First-principles data

Crystal  Space group  Case  Method  Remark  EA [eV]
(001)-oriented BaMgS2 surface  Pnma  13.8 Å film  DFT (r2SCAN)  doubtful: the cell's symmetry or starting geometry may have kept it from a lower structure  3.19